Relaxed structures from a DFT study of one Sr atom on free-standing monolayer 1H-MoS2 with Re in place of one Mo

They can include metastable forms and reference structures, such as a clean host or a free molecule. Learned potentials proposed many of the starting structures, and made any amorphous part.

A slab (Mo26ReS54Sr, net moment 1 μB), relaxed in r2SCAN+rVV10:
82
Lattice="14.2758 8.2421 0 -14.2758 8.2421 0 0 0 17" pbc="T T F"
S 0.01 1.927 5.916
S -3.15 1.829 5.981
S 3.157 1.839 5.98
S -4.75 4.573 5.974
S -1.585 4.607 5.977
S 1.588 4.617 5.974
S 4.751 4.583 5.974
S 7.916 4.573 5.985
S -9.544 7.323 5.982
S -6.363 7.316 5.974
S -3.181 7.333 5.981
S 3.182 7.343 5.976
S 6.365 7.326 5.983
S 9.544 7.311 5.993
S -0.004 7.35 5.983
S -7.952 10.068 5.979
S -4.781 10.058 5.984
S -1.606 10.073 5.995
S 1.591 10.08 5.99
S 4.781 10.065 5.978
S 7.954 10.06 5.984
S -3.225 12.785 5.973
S -0.009 12.826 6.045
S 3.219 12.796 5.954
S 6.358 12.81 5.976
S 1.522 15.561 6.047
S -1.48 15.543 6.091
Re 0.044 0.259 7.54
Mo -4.74 2.747 7.535
Mo -1.551 2.779 7.535
Mo 1.563 2.792 7.533
Mo 4.742 2.753 7.532
Mo -6.339 5.485 7.53
Mo -3.175 5.503 7.532
Mo 0 5.522 7.533
Mo 3.175 5.515 7.53
Mo 6.333 5.491 7.535
Mo -7.95 8.234 7.532
Mo -4.783 8.228 7.535
Mo -1.598 8.245 7.546
Mo 1.595 8.248 7.537
Mo 4.776 8.242 7.535
Mo 7.952 8.234 7.546
Mo -11.118 8.25 7.54
Mo 11.116 8.252 7.541
Mo -6.369 10.978 7.538
Mo 3.207 10.988 7.54
Mo 6.364 10.98 7.534
Mo 1.689 13.656 7.548
Mo 4.771 13.721 7.535
Mo -3.213 10.97 7.554
Mo -0.007 10.96 7.551
Mo -1.705 13.616 7.586
Mo -4.778 13.712 7.554
S -1.474 15.609 9.012
S 1.534 15.573 9.04
S -3.154 1.844 9.09
S 3.16 1.848 9.088
S -7.912 4.57 9.087
S -4.752 4.577 9.088
S -1.586 4.609 9.087
S 1.591 4.619 9.087
S 4.745 4.582 9.088
S 7.89 4.566 9.094
S -9.535 7.324 9.087
S -6.366 7.312 9.087
S -3.19 7.324 9.092
S 0.003 7.34 9.092
S 3.184 7.337 9.089
S 6.355 7.322 9.092
S 9.541 7.324 9.106
S -4.801 10.038 9.096
S -7.957 10.065 9.087
S -1.603 10.058 9.109
S 1.607 10.065 9.092
S 4.785 10.063 9.093
S 7.951 10.072 9.09
S 0.051 12.797 9.078
S 3.242 12.79 9.127
S 0.013 1.946 9.157
S -3.292 12.747 9.162
Sr -1.589 13.793 11.084

A slab (Mo26ReS54Sr, net moment 1 μB), relaxed in r2SCAN+rVV10:
82
Lattice="14.2758 8.2421 0 -14.2758 8.2421 0 0 0 17" pbc="T T F"
S -3.192 1.845 5.861
S 0.002 1.812 5.92
S 3.195 1.845 5.861
S -7.936 4.584 5.859
S -4.765 4.584 5.86
S -1.589 4.581 5.861
S 1.592 4.581 5.861
S 4.768 4.584 5.86
S 7.938 4.584 5.859
S -12.706 7.339 5.92
S -9.513 7.332 5.861
S -6.344 7.331 5.854
S -3.173 7.326 5.854
S 0.001 7.321 5.859
S 3.176 7.326 5.854
S 6.346 7.331 5.854
S 9.516 7.332 5.861
S 12.71 7.339 5.92
S -7.923 10.08 5.86
S -4.755 10.074 5.854
S -1.584 10.067 5.86
S 1.587 10.067 5.86
S 4.757 10.074 5.854
S 7.925 10.08 5.86
S -3.169 12.819 5.861
S 0.001 12.8 5.861
S 3.171 12.819 5.861
Mo -4.772 2.757 7.419
Mo -1.637 2.768 7.422
Mo 1.64 2.768 7.422
Mo 4.774 2.757 7.419
Mo -9.518 5.498 7.415
Mo -6.348 5.501 7.409
Mo -3.175 5.502 7.411
Mo 0.001 5.494 7.415
Mo 3.178 5.502 7.412
Mo 6.351 5.501 7.409
Mo 9.521 5.498 7.415
Mo -7.923 8.245 7.412
Mo -4.757 8.244 7.407
Mo -1.586 8.237 7.409
Mo 1.589 8.237 7.409
Mo 4.76 8.244 7.407
Mo 7.926 8.245 7.411
Mo -11.059 8.279 7.422
Mo 11.062 8.279 7.422
Mo -6.337 10.993 7.409
Mo -3.173 10.986 7.411
Mo 0.001 10.975 7.419
Mo 3.176 10.986 7.412
Mo 6.34 10.993 7.409
Mo -1.575 13.685 7.422
Mo 1.578 13.685 7.422
Re 0.003 0.002 7.459
S -3.205 1.853 8.986
S 0.001 1.864 8.951
S 3.208 1.853 8.987
S -7.931 4.581 8.962
S -4.768 4.594 8.965
S -1.593 4.598 8.97
S 1.596 4.598 8.97
S 4.771 4.594 8.965
S 7.934 4.581 8.961
S -12.661 7.313 8.952
S -9.496 7.327 8.97
S -6.339 7.331 8.963
S -3.176 7.33 8.962
S 0.001 7.327 8.961
S 3.178 7.33 8.963
S 6.342 7.331 8.962
S 9.499 7.327 8.97
S 12.665 7.313 8.952
S -7.913 10.078 8.965
S -4.756 10.07 8.962
S -1.591 10.06 8.965
S 1.593 10.06 8.965
S 4.759 10.07 8.963
S 7.916 10.078 8.965
S -3.182 12.807 8.97
S 0.001 12.784 8.987
S 3.185 12.807 8.97
Sr 0.001 0.003 11.146

A slab (Mo26ReS54Sr, net moment 1 μB), relaxed in r2SCAN+rVV10:
82
Lattice="14.2758 8.2421 0 -14.2758 8.2421 0 0 0 17" pbc="T T F"
S -0.001 1.924 5.928
S -3.159 1.843 5.988
S 3.157 1.843 5.988
S -4.764 4.58 5.98
S -1.591 4.602 5.988
S 1.589 4.602 5.988
S 4.762 4.58 5.981
S -9.544 7.322 5.99
S -6.364 7.325 5.983
S -3.19 7.328 5.981
S -0.001 7.332 5.983
S 3.188 7.328 5.981
S 6.362 7.325 5.983
S 9.542 7.321 5.989
S -7.945 10.073 5.987
S -4.774 10.068 5.989
S -1.607 10.054 5.991
S 1.604 10.054 5.991
S 4.772 10.068 5.989
S 7.943 10.073 5.986
S -6.341 12.82 5.992
S -3.189 12.8 5.984
S -0.001 12.774 6.026
S 3.187 12.8 5.984
S 6.338 12.82 5.991
S -1.495 15.557 6.084
S 1.493 15.557 6.084
Mo -4.751 2.756 7.54
Mo -1.557 2.78 7.55
Mo 4.749 2.756 7.54
Mo -6.35 5.494 7.539
Mo -3.184 5.505 7.537
Mo -0.001 5.514 7.541
Mo 3.182 5.505 7.537
Mo 6.347 5.494 7.539
Mo -7.949 8.241 7.541
Mo -4.778 8.238 7.539
Mo -1.6 8.228 7.54
Mo 1.598 8.228 7.54
Mo 4.776 8.238 7.539
Mo 7.946 8.241 7.541
Mo -11.103 8.262 7.543
Mo 11.1 8.262 7.542
Mo -0.001 10.921 7.546
Mo -6.358 10.985 7.543
Mo 6.355 10.985 7.543
Re -0.001 0.276 7.554
Mo 1.555 2.78 7.55
Mo -3.198 10.981 7.555
Mo 3.196 10.981 7.555
Mo -1.629 13.619 7.569
Mo 1.627 13.619 7.569
Mo -4.752 13.726 7.553
Mo 4.75 13.726 7.554
S -12.73 7.355 9.041
S 12.728 7.356 9.039
S -3.173 1.852 9.097
S 3.17 1.852 9.098
S -7.924 4.576 9.096
S -4.763 4.583 9.094
S -1.594 4.612 9.095
S 1.592 4.613 9.095
S 4.761 4.583 9.094
S 7.921 4.576 9.096
S -9.53 7.331 9.098
S -6.361 7.323 9.093
S -3.192 7.325 9.094
S -0.001 7.329 9.095
S 3.19 7.325 9.094
S 6.359 7.323 9.093
S 9.528 7.331 9.098
S -1.609 10.034 9.1
S 1.607 10.034 9.1
S -7.946 10.074 9.093
S -4.784 10.057 9.1
S 4.782 10.057 9.1
S 7.943 10.074 9.093
S -0.001 12.704 9.092
S -3.215 12.789 9.144
S 3.213 12.789 9.144
S -0.001 1.945 9.187
Sr -0.004 14.607 11.072

A slab (Mo26ReS54Sr, net moment 1 μB), relaxed in r2SCAN+rVV10:
82
Lattice="14.2758 8.2421 0 -14.2758 8.2421 0 0 0 17" pbc="T T F"
S -0.006 1.998 5.812
S 1.612 4.667 5.924
S -11.039 10.079 5.914
S 3.239 12.798 5.917
S -7.903 4.59 6.021
S -4.744 4.583 6.04
S -1.601 4.632 5.981
S 4.783 4.606 5.992
S -6.33 7.333 6.032
S -3.165 7.348 6.049
S 6.356 7.336 6.031
S -9.514 7.351 5.99
S -0.008 7.377 6.017
S 3.173 7.372 6.001
S -7.898 10.073 6.02
S 1.565 10.116 6.038
S 4.784 10.078 6.011
S 9.539 7.315 6.113
S 11.084 10.019 6.057
S -4.743 10.08 6.061
S -1.579 10.11 6.077
S 7.948 10.076 6.051
S -6.324 12.826 6.065
S -3.162 12.85 6.123
S -0.061 12.861 6.08
S -12.854 7.449 6.356
S 12.912 7.466 6.586
Mo 1.654 2.779 7.391
Mo -1.564 2.756 7.458
Mo 4.767 2.762 7.537
Mo -9.52 5.512 7.549
Mo 0.016 5.513 7.531
Mo 3.178 5.524 7.535
Mo -11.064 8.296 7.52
Mo 1.703 13.662 7.516
Mo -4.751 2.766 7.61
Mo -6.332 5.508 7.588
Mo -3.159 5.508 7.592
Mo 6.337 5.503 7.586
Mo -7.932 8.235 7.579
Mo -4.758 8.241 7.608
Mo 7.907 8.245 7.62
Mo -1.578 8.26 7.61
Mo 1.59 8.269 7.575
Mo 4.757 8.256 7.573
Mo -6.347 10.984 7.605
Mo -3.18 10.982 7.645
Mo 0.007 11.03 7.623
Mo 3.196 11.001 7.558
Mo 6.351 11.002 7.583
Mo 9.496 5.483 7.67
Mo 11 8.257 7.75
Mo -1.673 13.698 7.783
Re 0.295 15.554 8.465
S 0.11 1.537 8.702
S 1.594 4.534 9.043
S 3.149 1.849 9.063
S -1.524 4.539 9.088
S -7.939 4.603 9.123
S 4.732 4.583 9.107
S -9.571 7.336 9.121
S 0.023 7.316 9.127
S 3.167 7.331 9.119
S 6.303 7.33 9.15
S -7.96 10.07 9.126
S 1.615 10.097 9.14
S 4.762 10.085 9.13
S 3.213 12.841 9.121
S -3.126 1.905 9.176
S -4.751 4.606 9.152
S 7.876 4.56 9.176
S -6.36 7.328 9.152
S -3.159 7.325 9.161
S 9.397 7.317 9.245
S -4.782 10.049 9.177
S -1.56 10.082 9.186
S 7.918 10.099 9.157
S 0.116 12.948 9.214
S -3.259 12.737 9.264
S 12.37 7.209 9.495
S 1.126 15.736 10.616
Sr -0.939 1.034 11.188

A slab (Mo26ReS54Sr, net moment 1 μB), relaxed in r2SCAN+rVV10:
82
Lattice="14.2758 8.2421 0 -14.2758 8.2421 0 0 0 17" pbc="T T F"
S -12.611 7.283 5.928
S -3.214 1.858 6.026
S -7.927 4.579 5.983
S -4.767 4.609 5.991
S -1.598 4.607 5.983
S 1.568 4.562 5.99
S 4.75 4.571 5.987
S 7.932 4.587 5.991
S -9.497 7.321 5.988
S -6.336 7.343 5.981
S -3.172 7.344 5.989
S -0.005 7.325 5.992
S 3.161 7.314 5.983
S 6.331 7.32 5.989
S 9.49 7.326 5.983
S -11.102 10.059 5.988
S -7.929 10.08 5.98
S -4.752 10.093 5.983
S -1.581 10.089 5.987
S 1.584 10.073 5.98
S 4.751 10.062 5.981
S 7.903 10.07 5.991
S -3.165 12.849 5.99
S 0.016 12.831 5.988
S 3.189 12.81 5.988
S -0.057 1.76 6.084
S 12.725 7.415 6.084
Mo 1.603 2.742 7.543
Mo -4.819 2.785 7.546
Mo -9.502 5.488 7.54
Mo -6.352 5.516 7.54
Mo 3.162 5.484 7.541
Mo 6.334 5.49 7.543
Mo -11.092 8.203 7.55
Mo -7.918 8.25 7.537
Mo 1.582 8.243 7.539
Mo 4.744 8.232 7.539
Mo -4.754 8.263 7.539
Mo -1.585 8.258 7.543
Mo -9.515 10.981 7.54
Mo -6.345 10.997 7.539
Mo -3.166 11.007 7.541
Mo 0.011 10.996 7.54
Mo 3.174 10.978 7.537
Mo 6.325 10.989 7.54
Mo -1.571 13.728 7.543
Mo 1.628 13.75 7.55
Mo -1.668 2.846 7.569
Mo -3.169 5.524 7.555
Mo -0.015 5.497 7.554
Mo 9.51 5.51 7.554
Re -14.038 8.107 7.554
Mo 7.91 8.228 7.554
Mo 10.979 8.267 7.569
S 0.004 1.786 9.039
S -1.543 15.592 9.039
S -3.275 1.893 9.092
S -7.929 4.58 9.095
S -4.783 4.621 9.099
S -1.595 4.634 9.144
S 1.583 4.569 9.098
S 4.751 4.571 9.093
S 7.923 4.576 9.096
S -9.486 7.319 9.095
S -6.338 7.346 9.094
S 0.001 7.338 9.096
S 3.161 7.318 9.093
S 6.317 7.317 9.1
S 9.467 7.31 9.144
S -3.176 7.359 9.1
S -11.087 10.066 9.097
S -7.927 10.078 9.094
S -4.755 10.092 9.093
S -1.581 10.088 9.093
S 1.587 10.072 9.094
S 4.747 10.062 9.094
S 7.885 10.077 9.099
S -3.164 12.833 9.098
S 0.017 12.815 9.098
S 3.197 12.802 9.095
S -12.593 7.273 9.187
Sr -1.627 0.942 11.072
